Calculations on a (0001) slab of Si₂O₃F₂ in R-3m, rhombohedral with DFT-r2SCAN yield an E_vac − E_VBM of 9.00 eV.

Calculations on a (101) slab of Mn₂Ba₂O₅ in C2, monoclinic with DFT-r2SCAN yield an E_vac − E_VBM of 4.08 eV.

With r2SCAN+rVV10, we obtain for a (10-10) slab of wurtzite cadmium(II) telluride an E_vac − E_VBM of 5.54 eV. When CdTe (F-43m) is measured, the ionisation energy is 5.72 eV.

With DFT-r2SCAN, we obtain for a (110) slab of LiK₂RbGe₂Si₂ in Pmmn, orthorhombic an E_vac − E_VBM of 2.73 eV.

Calculations on a (100) slab of VSCl in C2/m, monoclinic with r2SCAN+rVV10 yield an E_vac − E_VBM of 5.80 eV.

Calculations on the (10-10) surface of BeSiN2 in R32 with DFT-r2SCAN yield an E_vac − E_VBM of 6.15 eV.

Calculations on a (3-1-21) slab of Al₆PtNi₆SrO₁₈ in R-3, rhombohedral with DFT-r2SCAN yield an E_vac − E_VBM of 4.28 eV.

Calculations on a (101) slab of ZrCa₂S₄ in Pnma, orthorhombic with r2SCAN+rVV10 yield an E_vac − E_VBM of 5.28 eV.

With DFT-r2SCAN, we obtain for a (12-1) slab of CaC₂ (calcium acetylide) in P-1, triclinic an E_vac − E_VBM of 3.24 eV.

With DFT-r2SCAN, we obtain for a (001) slab of Ba₃TeS₂ in Pnma, orthorhombic an E_vac − E_VBM of 4.41 eV.

With DFT-r2SCAN, we obtain for a (107) slab of Mn₂Ba₃As₂Te₂ in I4/mmm, tetragonal an E_vac − E_VBM of 3.66 eV.

With DFT-r2SCAN, we obtain for a (001) slab of NaAlH₄ (sodium aluminium hydride) in I4₁/a, tetragonal an E_vac − E_VBM of 6.78 eV.

Calculations on a (001) slab of Mo₅O₁₄Cl₂ in P2₁, monoclinic with r2SCAN+rVV10 yield an E_vac − E_VBM of 8.40 eV.

Calculations on a (01-18) slab of AlCuLa₂O₆ in R32, rhombohedral with DFT-r2SCAN yield an E_vac − E_VBM of 6.05 eV.

Calculations on a (11-20) slab of AlCdSbSe in R3m, rhombohedral with r2SCAN+rVV10 yield an E_vac − E_VBM of 5.37 eV.

Calculations on a (0001) slab of BiGeTe₃ in R-3, rhombohedral with r2SCAN+rVV10 yield an E_vac − E_VBM of 5.24 eV.